Simulation summary

| crystal | case | theory | E_onset (α = 10 μm⁻¹) [eV] | power reflection coefficient at 589 nm [%] | n(589 nm) | extinction coefficient at 589 nm | n(193 nm) | extinction coefficient at 193 nm | experiment |
|---|---|---|---|---|---|---|---|---|---|
| monoclinic Y2O3 | external pressure of 10 GPa | DFT-r2SCAN | 5.633 | 11.93 | 2.055 | 0.000 | 2.673 | 0.492 | Y2O3 (B-type, C2/m) at ambient pressure: refractive index = 1.97 (at 589 nm, only one index listed) |